Simulation summary

Pu2(SO4)3 in C2/c
functional: r2SCAN+U
mean Bader basin volume (Pu): 19.5 Å³
mean Bader basin volume (S): 3.5 Å³
mean Bader basin volume (O): 17.7 Å³

BSeCl in C2/m
functional: r2SCAN+rVV10
mean Bader basin volume (B): 6.3 Å³
mean Bader basin volume (Se): 33.9 Å³
mean Bader basin volume (Cl): 30.9 Å³

C15H22O3 in P1
functional: r2SCAN+rVV10
mean Bader basin volume (C): 8.8 Å³
mean Bader basin volume (H): 6.2 Å³
mean Bader basin volume (O): 15.3 Å³

ScHfTa2C4 in P2/m
functional: DFT (r2SCAN)
mean Bader basin volume (Sc): 8.8 Å³
mean Bader basin volume (Hf): 11.0 Å³
mean Bader basin volume (Ta): 10.8 Å³
mean Bader basin volume (C): 13.0 Å³

YZr2Al6 in P6/mmm
functional: DFT (r2SCAN)
mean Bader basin volume (Y): 15.8 Å³
mean Bader basin volume (Zr): 16.9 Å³
mean Bader basin volume (Al): 20.0 Å³

ThI3Cl in C2/m
functional: r2SCAN+rVV10
mean Bader basin volume (Th): 22.1 Å³
mean Bader basin volume (I): 49.0 Å³
mean Bader basin volume (Cl): 32.0 Å³

Ba2Mn2PO3F7 in P2_1/c
functional: r2SCAN+U
mean Bader basin volume (Ba): 24.2 Å³
mean Bader basin volume (Mn): 10.0 Å³
mean Bader basin volume (P): 2.8 Å³
mean Bader basin volume (O): 15.7 Å³
mean Bader basin volume (F): 15.0 Å³

La6IO12 in R-3
functional: DFT (r2SCAN)
mean Bader basin volume (La): 19.1 Å³
mean Bader basin volume (I): 11.7 Å³
mean Bader basin volume (O): 15.5 Å³

Y3Au2Cd3 in P-62m
functional: DFT (r2SCAN)
mean Bader basin volume (Y): 16.5 Å³
mean Bader basin volume (Au): 29.6 Å³
mean Bader basin volume (Cd): 27.8 Å³

LaTiTaO6 in Pna21
functional: DFT (r2SCAN)
mean Bader basin volume (La): 17.8 Å³
mean Bader basin volume (Ti): 7.0 Å³
mean Bader basin volume (Ta): 9.1 Å³
mean Bader basin volume (O): 13.2 Å³

Sc3AgZn2 in P4/mmm
functional: DFT (r2SCAN)
mean Bader basin volume (Sc): 12.3 Å³
mean Bader basin volume (Ag): 27.5 Å³
mean Bader basin volume (Zn): 24.7 Å³

Nb3O in R-3c
functional: DFT (r2SCAN)
mean Bader basin volume (Nb): 17.0 Å³
mean Bader basin volume (O): 8.6 Å³

Ba7InSb2O2 in I4/mmm
functional: r2SCAN+rVV10
mean Bader basin volume (Ba): 29.6 Å³
mean Bader basin volume (In): 56.6 Å³
mean Bader basin volume (Sb): 59.6 Å³
mean Bader basin volume (O): 16.8 Å³

MoPd2Au in R-3m
functional: DFT (r2SCAN)
mean Bader basin volume (Mo): 14.2 Å³
mean Bader basin volume (Pd): 15.5 Å³
mean Bader basin volume (Au): 17.3 Å³

La2ThS5 in Pnma
functional: DFT (r2SCAN)
mean Bader basin volume (La): 20.8 Å³
mean Bader basin volume (Th): 20.0 Å³
mean Bader basin volume (S): 26.7 Å³

Ru2ZrSi in Cmcm
functional: DFT (r2SCAN)
mean Bader basin volume (Ru): 18.1 Å³
mean Bader basin volume (Zr): 12.6 Å³
mean Bader basin volume (Si): 11.7 Å³